First-principles data

formula	symmetry	theory	computed VBM–CBM gap [eV]
intermetallic CaZn2Bi2	C2/m	HSE12s	0.00
ZnAlAsSe	R3m	DFT-HSE06	2.35